First-principles data

amorphous mixed oxide of indium, gallium and zinc in the atomic proportions 2:1:1, In atom (bonded to 5 O; to 6 O without the defect; 3.24 Å from the defect) at interstitial H (charge -1; as a hydroxyl; nearest metals Zn at 2.6 Å, In at 2.7 Å, In at 3.0 Å, In at 3.1 Å and In at 3.1 Å); r2SCAN (remark: such values missed their lab check, which had only other elements; a learned potential made the glass; metals trap two of the electrons, and in HSE06 such forms are almost never as stable as charge +1; includes a lasting rearrangement of the glass); ¹¹⁵In quadrupolar coupling constant C_Q: 311 MHz; quadrupolar asymmetry parameter η_Q: 0.26
α-cristobalite SiO₂(101) surface with 4.9 single silanol groups per nm², band of the antisymmetric C-H stretch of CH3 bonded to Si (6 modes per cell) at the reacting site after the step O-H* + SiMe3(NMe2) → O-SiMe3* + HNMe2, cell area 1.6 nm²; rev-vdW-DF2 (remark: the product may have lower forms); average length of the bonds undergoing the stretching vibration: 1.103 Å
P-doped GaAs (F-43m, 6.25% of As sites substituted, 1.4×10²¹ cm⁻³), periodically repeated neutral impurity with -43m point symmetry, at the pure host's r2SCAN lattice constants; r2SCAN (remark: not checked against measurements); average P nearest-neighbor distance: 2.392 Å; P off-center displacement: 0.00 Å; average bond length of the replaced host atom before doping: 2.454 Å
Si₂N₂O (disilicon dinitride oxide) (Cmc2₁, orthorhombic), P–C complex (P(Si)–C(N)), lowest formation energy configuration for each q; HSE06 (remark: the supercell may bias an open shell's anisotropy; not checked against measurements); formation energy change ΔE_form at the VBM for defect charge +1 and a -1.5% hydrostatic change in cell volume: -34 meV; formation energy change ΔE_form at the VBM for defect charge +1 and a +1.5% hydrostatic change in cell volume: 22 meV; formation enthalpy change of the defect in charge state +1 with -2% equibiaxial strain in the (001) plane, Fermi energy at the valence-band edge: -164 meV; formation enthalpy change of the defect in charge state +1 with +2% equibiaxial strain in the (001) plane, Fermi energy at the valence-band edge: 72 meV; formation energy relative to the unstrained crystal at -1% strain under [100] uniaxial stress, charge +1, Fermi energy at the valence band edge: -53 meV; formation energy relative to the unstrained crystal at +1% strain under [100] uniaxial stress, charge +1, Fermi energy at the valence band edge: 51 meV
reaction ZrCp2Cl2* + H* → ZrCp2Cl* + HCl* on Si-terminated ZrSi2(021) (axes c < a < b); rev-vdW-DF2 (remark: this method missed its lab check; a lower path, on which other bonds change too, may exist; the barrier may be far too high, as the path may not begin at the reactant's lowest pose); E_TS − E_IS, with the reactants adsorbed separately as the initial state: 1.92 eV
Al4Sb3As (P-43m), Ni on Al's site, an ordered alloy, with the pure elements as reservoirs; r2SCAN+rVV10 with HSE06 band edges (remark: not checked against measurements); formation energy ΔE_f with the Fermi level at the center of the bandgap: 1.74 eV; preferred defect charge q with the electron chemical potential at mid-gap: -1 e
single Mn adatom on one-layer MoTe₂; HSE06//r2SCAN+rVV10 (remark: the same calculation in r2SCAN+rVV10 missed its lab check on barriers; assumes that the spin changes freely along the path); lowest-barrier direction's hop activation energy: 0.286 eV
polar o-HfO₂ co-doped on the cation sublattice with Ca (6.25%) and Ta (12.5%), fully relaxed, single Hf₂₆Ta₄Ca₂O₆₄ SQS; r2SCAN+rVV10 (remark: the atoms moved further after the cell was relaxed, which leaves some stress); mass density ρ: 10.112 g/cc; effective polar vibrational mode frequency: 299 cm⁻¹